Q: What does HSE06-D3(BJ)//r2SCAN+rVV10 give for the reaction O-H* + InMe3 → O-InMe2* + CH4 (first ligand exchange) on hydroxylated α-Al2O3(0001) (5.1 terminal OH nm⁻², 5.1 bridging OH nm⁻²) (1.37 nm² surface cell)?
A: The slab ε_LUMO referenced to the vacuum level (after the step, any evolved gas removed) is -1.38 eV.

Task: estimate the rev-vdW-DF2 result for Al(CH3)2 adsorbed on Al/Ir-terminated IrAl(110) precovered with 7.8 CH3 per nm² (1.02 nm² cell) (remark: this method missed its lab check on clean surfaces; an adsorbed state may be short-lived).
Answer: formation energy relative to Al(s), CH4(g) and H2(g) 1.14 eV and change in adsorbate binding energy from the clean surface (positive = weakened, negative = strengthened) 1.62 eV

Q: What does r²SCAN give for a freestanding NW (wire axis ∥ [100], D = 1.09 nm) of diplatinum silicide (Pt2Si) (I4/mmm, tetragonal) (wire stoichiometry Pt16Si8, 24 atoms in the 1D unit cell)?
A: The N_broken/N_bulk for bonds no longer than 2.97 Å in the ideal cut is 21 % and the fraction of atoms with CN < CN_bulk in the ideal bulk-truncated structure is 67 %.

Task: estimate the HISS result for a Ga dangling bond (backed by two As and one O) with added OH near the interface of Al2O3 on Ga-terminated GaAs(001) (0.7 Å into the GaAs from interface 1, its upper cation-terminated (001) face against Al2O3) (remark: one site in one model; the site was built around H, so may be tight; a lower structure may be missing; the passivant also bonds to other atoms; its depth differs with its charge; not checked against measurements).
Answer: OH binding energy (positive = bound) vs. the free radical, charge state 0 before and after 4.94 eV, OH removal energy to a free OH radical with E_F at the GaAs valence-band maximum 3.54 eV, binding energy of OH relative to the free radical (positive = bound), Fermi energy at the GaAs gap centre 4.35 eV and binding energy of OH (positive for bound) referenced to the free OH radical, E_F at the conduction-band minimum of GaAs 4.58 eV

Task: estimate the RPBE on rescaled r2SCAN geometries result for an isolated 2.2 nm thick (0001) slab of niobium disilicide (NbSi2) (P6_222, hexagonal) (10-layer slab) (remark: not checked against measurements).
Answer: E − E_bulk per atom at 0 K 0.178 eV atom⁻¹ and energy relative to bulk, normalised to the nominal surface area (T = 0 K) 2.10 J/m^2

Task: estimate the RPBE//rev-vdW-DF2 result for the formation of TiF3* and SiF* from TiF4* and Si* on the Si/Ti-terminated Ti5Si3 (0001) facet (remark: this method puts whole depositions too far uphill; the program warned about an electronic state).
Answer: reaction energy with each species adsorbed separately -0.23 eV

Q: What does rev-vdW-DF2 give for Ti(N(CH3)2)4 adsorbed on Si-terminated C54-TiSi2(111) precovered with 3.9 N(CH3)2 per nm² (1.82 nm² cell) (remark: this method missed its lab check on clean surfaces; the search may have missed a lower arrangement of the layer)?
A: The ΔE_ads (negative for stable adsorption) is -0.59 eV.

Q: What does HSE06 give for a magnesium-on-boron substitution in boron nitride (BN) (F-43m, cubic) (net magnetization 1 μB (q = 0), 0 μB (q = -1)) (remark: such energies were too low in their lab check)?
A: The vertical photoluminescence energy for electron capture at charge 0 is 4.72 eV and the vertical absorption energy for exciting a valence band electron to the defect at charge 0 is 1.07 eV.

Task: estimate the r²SCAN result for an O atom (bonded to 4 Zn; 3.19 Å from the defect) at interstitial H (charge -1; as H on metal; nearest metals Zn at 1.5 Å, Zn at 2.0 Å, Zn at 2.7 Å, Zn at 2.8 Å and Zn at 3.0 Å) in a-GaZnO (Ga:Zn = 1:5) (remark: such values missed their lab check; a learned potential made the glass; usually not the lowest form at this charge).
Answer: C_Q(¹⁷O) 2.53 MHz and EFG asymmetry parameter η 0.37

Task: estimate the RPBE ΔSCF on r2SCAN+rVV10 geometries result for a Si atom (in CH3Cl2Si; bonded to C and 2 Cl, and to Ti of the surface) of reacted SiMeCl3 (split into CH3Cl2Si (on Ti) and Cl (on Ti)) on bare TiN(100) surface (surface coverage 0.86 nm⁻²) (remark: its lab check passed, but had no case like this; other products may be lower).
Answer: BE(Si 2p3/2) relative to the Fermi edge with single-line experimental calibration 101.13 eV

Task: estimate the rev-vdW-DF2 result for a cluster of 3 Mg atoms on the clean rutile TiO2(110) surface (most stable configuration found, no reaction with the surface) (remark: the same calculation in r2SCAN+rVV10 missed its lab check; depends on the slab's thickness).
Answer: energy per atom to break the cluster up completely into isolated adatoms on the surface -0.12 eV, reaction energy for cluster(N) → cluster(N−1) + isolated adatom, all adsorbed -0.47 eV, formation energy per atom with respect to bulk metal -0.68 eV and average energy per atom needed to remove all atoms of the cluster from the surface to vacuum as free atoms 2.05 eV

Q: What does r2SCAN+rVV10 give for a C atom (bonded to H, N and C; one of 2 alike) of intact adsorbed pyridine on clean (111) facet of bixbyite-structured In2O3 (surface coverage 0.56 nm⁻²)?
A: The bonded C–H distance is 1.08 Å, the bonded C–N distance is 1.34 Å, the d_C-C is 1.39 Å and the Δz above the uppermost heavy atom of the adsorbate-free surface is 1.6 Å.

Q: What does RPBE//r2SCAN+rVV10 give for the etch step (*Ge)3GeCl + Cl2(g) → (*Ge)2GeCl2 + *GeCl (Cl2 breaking the Ge-Ge back bond) on Ge(111) with a single hydrogen atom chemisorbed on each first-layer germanium atom (1.25 nm² supercell) (remark: not checked against measurements; a ligand bridges two atoms, which the equation doesn't show; other bonds change too)?
A: The product energy relative to the separated reactants is 0.08 eV.

Task: estimate the r²SCAN result for an O atom (bonded to 3 Ga; 2.85 Å from the defect) at interstitial H (charge -1; as a hydroxyl; nearest metals Ga at 2.5 Å, Ga at 2.6 Å, Ga at 2.9 Å, Ga at 3.2 Å and Ga at 3.2 Å) in amorphous Ga2O3 (remark: such values missed their lab check; a learned potential made the glass; it may ionize in a larger cell; metals trap two of the electrons).
Answer: C_Q(¹⁷O) 4.84 MHz and EFG asymmetry parameter η 0.50

Task: estimate the r²SCAN result for a single Co interstitial in bond-switching amorphous SiO2 of ordinary density (defect charge 0, ensemble average over cells) (remark: the glass is a bond-switching model).
Answer: q_Bader(Co) at the starting point of migration 0.43 e, total magnetic moment in the initial state of migration 1 μB, d_NN(Co) in the initial state of migration 1.75 Å and strain energy of the glass in the initial state of migration 4.97 eV

Task: estimate the r²SCAN result for Al_Mg-doped MgZnO2 (Pmc21) at 12.5% site fraction, 2.6×10²¹ Al/cm³ (ordered-alloy model, periodic arrangement of neutral dopant atoms, cell size and shape as in the undoped r2SCAN bulk) (remark: the same calculation in HSE06 missed its lab check).
Answer: change in the electron optical mass on including SOC (rigid bands of the undoped host filled with as many electrons) 0.0 %

Q: What does LAK ΔSCF on r2SCAN geometries give for an O atom (bonded to 3 Zr at 2.02 to 2.52 Å; 4.4 Å into the amorphous ZrO2 from the electrode's outer plane) in a stack of metal-insulator-metal structure with Pt(111) electrodes and an amorphous ZrO2 dielectric (remark: atoms' shifts narrowly missed their lab check; one small model of the interface; the shift's zero is unsure by a few tenths of an eV)?
A: The O 1s CLS vs. mean BE in a-ZrO2 at 3–5.5 Å from the metal is -0.32 eV.

Task: estimate the RPBE//r2SCAN+rVV10 result for the reaction O-H* + VCl4 → O-VCl3* + HCl (first ligand exchange) on hydroxylated monoclinic HfO2(-111), with 2.3 terminal OH and 2.3 bridging OH per nm² (1.31 nm² cell) (remark: r2SCAN+rVV10 missed its lab check on barriers; a higher saddle may lie on the way; a lower path may exist; no saddle was found; other bonds change too; the path ends above the lowest product, and the step's own rise may be far lower).
Answer: energetic span δE, max(E_j − E_i) with state j after state i, desorption included 0.62 eV

Task: estimate the HSE06 ΔSCF on r2SCAN geometries result for the nearest metal to an H on metal at interstitial H (charge -1) in amorphous In-Ga-Zn oxide (In:Ga:Zn = 2:1:2) (remark: not checked against measurements; a learned potential made the glass; without the cell's charged background, about 0.2 eV higher per unit of positive charge; some sites include a lasting rearrangement of the glass; most sites probably have a lower form).
Answer: average Ga 2p chemical shift at 5 gallium sites from the mean gallium binding energy in the defect-free film -0.09 eV, lowest shift in Ga 2p core-electron binding energy (ΔCEBE) among 5 gallium sites, measured from the gallium mean in the defect-free film -0.40 eV, highest gallium 2p binding-energy shift among the 5 sites occupied by gallium, with that element's mean in the defect-free film taken as zero 0.08 eV, average Zn 2p chemical shift at 16 zinc sites from the mean zinc binding energy in the defect-free film -0.10 eV, lowest shift in Zn 2p core-electron binding energy (ΔCEBE) among 16 zinc sites, measured from the zinc mean in the defect-free film -0.78 eV and highest zinc 2p binding-energy shift among the 16 sites occupied by zinc, with that element's mean in the defect-free film taken as zero 0.34 eV

Task: estimate the r2SCAN+rVV10 result for monoclinic (P21/c) ZrO2 with N on 1.56% of the anion sites and Cl on 1.56% of the anion sites (stress-free, Zr32O62NCl cell) (remark: not checked against measurements).
Answer: mean electronic dielectric constant 4.99

Task: estimate the RPBE//rev-vdW-DF2 result for Ni(acac) adsorbed on Al-terminated Ni2Al3(10-11) (acac: acetylacetonate) (remark: the same calculation in rev-vdW-DF2 missed its lab check).
Answer: E_f (vs. Ni(s), CH4(g), H2O(g), H2(g)) 4.08 eV

Q: What does r2SCAN on HSE06 geometries give for a defect pair of an yttrium-on-lanthanum substitution and a vacant oxygen site in hexagonal lanthana (P-3m1, trigonal) (charge -1, spin 1/2, on the O site with 6 La at a mean 2.73 Å, about C1 symmetry, nucleus: La with 7 O at 2.31 to 2.76 Å, 6.74 Å from the atom with the most spin) (remark: this charge is never the stable one; the defect's images may have set the spin's place; the isotropic part lacks core polarization)?
A: The ¹³⁹La Fermi contact hyperfine coupling is 16.6 MHz and the anisotropic ¹³⁹La hyperfine coupling constant b (A∥ = a + 2b) is -0.34 MHz.

Q: What does r2SCAN-D4/SMD//B3LYP-D4 give for the H3O⁺-assisted aqueous reaction of H3PO4 with the low-k SiOCH model cluster Si(OSiH3)(CH3)2-OSiH3 that breaks the Si–O bond (3 extra explicit H2O, preassociated etchant at 1 mol/L, alternative to the lowest path found, direct route, no adduct) (remark: this method missed its lab check)?
A: The Δ‡G at 25 °C (greatest increase from the reactants or any preceding local minimum) is 98.7 kJ mol⁻¹.

Task: estimate the PBEsol ΔSCF on r2SCAN+rVV10 geometries result for an N atom (in a molecule with no bond to the surface; bonded to 2 C and Mo; one of 2 alike) of intact adsorbed Mo(NtBu)2(NMe2)2 on α-cristobalite SiO2(101) slab terminated by 2.4 Me3SiO and 2.4 OH groups per nm² of surface (surface coverage 0.61 nm⁻²) (remark: not checked against measurements; one of several forms of this termination).
Answer: core-level N 1s binding-energy shift relative to N bonded to 2 C and Mo in gaseous Mo(NtBu)2(NMe2)2 -0.84 eV

Task: estimate the r²SCAN result for Ag at the coincidence-site interface formed by Mo(110) and 3C-SiC(111) with Si termination (most stable solute position, Γ = 1/0.84 atoms/nm², 6:5 interface supercell, twisted by 19.5°, SiC lattice strained 2.3% and 0.2%) (remark: an idealized interface, with no sites tried inside the SiC).
Answer: closest Ag-Mo separation at the solute atom 2.55 Å, closest Ag-Si separation at the solute atom 2.60 Å, closest Ag-C separation at the solute atom 2.63 Å, Bader charge of solute Ag -0.30 e, Hirshfeld-projected local moment on the Ag impurity atom 0.00 μB and volume of the Voronoi polyhedron around the Ag solute 17.7 Å3

Task: estimate the r²SCAN result for an O atom (bonded to 1 In and 2 Ga; to 2 In and 2 Ga without the defect; 2.20 Å from the defect) at interstitial H (charge -1; as a hydroxyl; nearest metals Ga at 2.3 Å, In at 2.7 Å, In at 2.8 Å, In at 3.1 Å and Ga at 3.2 Å) in amorphous phase of In-Ga-Zn-O with 2:3:1 cation stoichiometry (remark: not checked against measurements; a learned potential made the glass; it may ionize in a larger cell; metals trap two of the electrons, and in HSE06 such forms are almost never as stable as charge +1; without the cell's charged background, about 0.2 eV higher per unit of positive charge; with the core hole its sign may differ).
Answer: O 1s binding energy shift without final-state effects, relative to the O average in the defect-free film 0.36 eV and initial-state ΔBE(O 1s) vs. the same atom without the defect -0.41 eV

Q: What does HSE06 give for a defect pair of an oxygen-on-nitrogen substitution and an oxygen-on-nitrogen substitution in wurtzite aluminum nitride (charge -1, spin 1/2, about C1 symmetry, nucleus: O with 3 Al at 1.79 to 1.85 Å, part of the defect, 3.8 Å from the atom with the most spin) (remark: this charge is never the stable one; rough, as it's sensitive to the k-mesh)?
A: The ¹⁷O principal hyperfine coupling constant (smallest in magnitude) is -5.96 MHz, the principal component of A(¹⁷O) with the second-largest magnitude is -6.01 MHz, the oxygen-17 hyperfine interaction tensor eigenvalue farthest from zero is -6.39 MHz and the A_iso^core(¹⁷O) is -0.13 MHz.

Task: estimate the ωB97X-D3(BJ) result for gaseous MnCp(CO)(PF3)⁻ (doublet, anion of: carbonyl(cyclopentadienyl)(trifluorophosphine)manganese).
Answer: shortest centre–ligand Mn–C bond distance 1.759 Å, center-to-ligand d_max(Mn–C) 2.215 Å, d(Mn–P) 2.031 Å, ∠(C–Mn–Cp_cent) 134 °, bond angle ∠(C–Mn–P) 90 ° and angle between the Mn–Cp centroid vector and the Mn–P bond 136 °

Task: estimate the HSE06 result for a defect pair of a tin-on-gallium substitution and interstitial hydrogen in wurtzite gallium nitride (charge +1, spin 1/2, about Cs symmetry, nucleus: H with 1 N at 1.03 Å, part of the defect, 3.57 Å from the atom with the most spin) (remark: this charge is never the stable one).
Answer: eigenvalue of A(¹H) closest to zero 134 MHz, ¹H principal hyperfine coupling constant (intermediate in magnitude) 134 MHz and ¹H principal hyperfine coupling constant (largest in magnitude) 143 MHz

Q: What does harmonic transition-state theory on optB88-vdW//rev-vdW-DF2 give for the reaction Al(dmap)I* → AlI* + dmap* on Al-terminated NiAl(100) (dmap: 1-dimethylamino-2-propoxide) (remark: the same calculation in rev-vdW-DF2 missed its lab check on barriers; the barrier may be far too high, as the path may not begin at the reactant's lowest pose; DFT didn't follow the whole path)?
A: The log₁₀ of the forward rate constant k_f (s⁻¹) at 200 °C is 5.4, the log₁₀ of the forward rate constant k_f (s⁻¹) at 300 °C is 6.6, the log₁₀ of the forward rate constant k_f (s⁻¹) at 400 °C is 7.5 and the 300 °C reverse rate constant per site at unit coverages, log10(k/s⁻¹) is 5.1.

Q: What does r²SCAN give for an O atom (bonded to 3 Ga; 2.52 Å from the defect) at an O vacancy holding two H (charge 0; as two H on metals; the missing O was bonded to 3 Ga; nearest metals Ga at 1.7 Å, Ga at 1.9 Å, Ga at 2.3 Å, Ga at 3.3 Å and Ga at 3.4 Å) in a-GaZnO (Ga:Zn = 5:1) (remark: such values missed their lab check; a learned potential made the glass)?
A: The C_Q(¹⁷O) is 4.43 MHz and the EFG asymmetry parameter η is 0.47.

Task: estimate the HSE06 ΔSCF on r2SCAN geometries result for an O atom (neighbours Ga at 1.90 Å (which has 4 O), In at 2.06 Å (4 O), In at 2.16 Å (5 O); 2.0 Å from the defect) at an O vacancy holding one H (charge -1; as H on metal; the missing O was bonded to 3 In and 1 Ga; nearest metals In at 1.9 Å, Ga at 2.1 Å, In at 2.1 Å, In at 2.6 Å and In at 3.3 Å) in a-InGaO (In:Ga = 2:1) (remark: not checked against measurements; a learned potential made the glass; the structure isn't a minimum in HSE06; it may ionize in a larger cell; metals trap two of the electrons, and in HSE06 such forms are almost never as stable as charge +1; without the cell's charged background, about 0.2 eV higher per unit of positive charge).
Answer: O 1s core-level binding energy shift relative to the O average in the defect-free film 0.13 eV